First-principles data

Q: What does ωB97M-V//r2SCAN+rVV10 give for SiCl$_{4}$ on monoclinic ZrO$_{2}$(001) after fluorination to 7.5 bridging F per square nanometre (coverage 0.93 per nm², reacted: split into SiCl3 (on O and Zr) and Cl (on Zr), 1 Si-Cl bond opened) (remark: not checked against measurements; other products may be lower)?
A: The reactive adsorption energy E$_{ads}$ vs. gas-phase adsorbate (more negative = stronger binding) is -1.72 eV.

Q: What does rev-vdW-DF2//PBE0-D3(BJ) give for the gas-phase reaction BH2N(C(CH3)(NCH(CH3)2))(CH(CH3)2) → BH2N(C(CH3)(NCH(CH3)2))(CHCH3) + CH3 (remark: not checked against measurements)?
A: The enthalpy change for the reaction at 298 K is 301.1 kJ/mol.

Q: What does PBEsol on HSE06 geometries give for a pair made of a Zn-on-Ga antisite and a Zn-on-Ga antisite in IGZO (InGaZnO$_{4}$) (#10) (Ga and Zn ordered in rows, charge 0, spin 1, about C2h symmetry, nucleus: Zn with 5 O at 1.96 to 2.20 Å, 2.04 Å from the atom with the most spin, mean of 4 alike) (remark: a mean over unlike nuclei or directions; not a gapped ground state in this method)?
A: The C$_{Q}$(⁶⁷Zn) is 9.52 MHz and the spin density integrated over the atom's Voronoi cell is 0.025 electrons.

Q: What does r2SCAN + SOC give for Al$_{12}$Re (#204) (geometry optimized at the r²SCAN level)?
A: The average Fermi velocity is 7.70 ×10⁵ m/s.